Simulation summary

- α-PbO2-type GeO2: MACE-MPA-0 (machine-learned potential) heat of formation -1.75 eV/atom; vs measured: GeO2 (phase not stated): formation enthalpy -580 kJ/mol (298 K)
- Ba2H3NO6 (P-62m): PBEsol heat of formation -1.66 eV/atom
- ordered NbWS2.5TeSe0.5 (Pm): PET-OMat-S (machine-learned potential) (remark: doubtful: it includes the strain energy of another functional's geometry) heat of formation -0.70 eV/atom
- Li2AuF5 (Cmcm): r2SCAN+SOC (remark: doubtful: it includes the strain energy of another functional's geometry) heat of formation -2.13 eV/atom
- L12 TiZn3 (Pm-3m): PBEsol heat of formation -0.21 eV/atom
- AlIn2BN4 (Cm): PBE heat of formation -0.20 eV/atom
- Al2NP (P3m1): MACE-MPA-0 (machine-learned potential) heat of formation -0.80 eV/atom
- ZrRuSi (P-62m): PBEsol (remark: doubtful: it includes the strain energy of another functional's geometry) heat of formation -0.99 eV/atom
- YScAl2N4 (Pmm2): SCAN (remark: doubtful: it includes the strain energy of another functional's geometry) heat of formation -1.57 eV/atom
- ordered Al0.8Ga0.2As0.2Sb0.8 (Cm): LAK heat of formation -0.29 eV/atom
- MoSeTe (R3m), sheet, 1 layer: PBE+D3(BJ) heat of formation -0.34 eV/atom
- ordered Al0.6In0.2Ga0.2P0.6As0.4 (Pm): LDA (remark: doubtful: it includes the strain energy of another functional's geometry) heat of formation -0.43 eV/atom
- Si2As2O (Cmc21): MACE-MPA-0 (machine-learned potential) heat of formation -0.73 eV/atom
- B6N3AsP2 (P31m): PBE (remark: doubtful: it includes the strain energy of another functional's geometry) heat of formation -0.09 eV/atom
- PtSSe (P3m1): SevenNet-0 (machine-learned potential) (remark: doubtful: it includes the strain energy of another functional's geometry) heat of formation -0.34 eV/atom
- Sn5S3Se7 (Cm): PET-OMAD-S+D3(BJ) (machine-learned potential) heat of formation -0.43 eV/atom